First-principles data

Formula	Symmetry	Case	Theory	Remark	Result
BiRhBr6	-	neutral Bi vacancy (VBi) in a sheet, 32-atom host supercell, chemical potentials taken from the elemental phases	PBEsol	-	E_f 4.65 eV
Mg3Ga	-	(111) film, roughly 12 Å in thickness, outermost Ga sites occupied by Sn	MVS	doubtful: the run may have ended in a false, metastable or unconverged electronic or spin state	work function Φ 3.59 eV
Fe2Co2Al	R-3m, no. 166	(0001) surface plane, 12.3 Å slab	PBEsol	-	electronic density of states near the Fermi level (within about 0.2 eV) 0.561 states/eV per atom; spin polarisation of the electronic states near the Fermi level -21.05 %; largest on-site spin moment 2.763 μ_B
LaIrRhSb2	P4/nmm	neutral Sb vacancy (4-fold site), 30-atom cell	HSE06	-	electronic density of states near the Fermi level (within about 0.4 eV) 0.527 states/eV per atom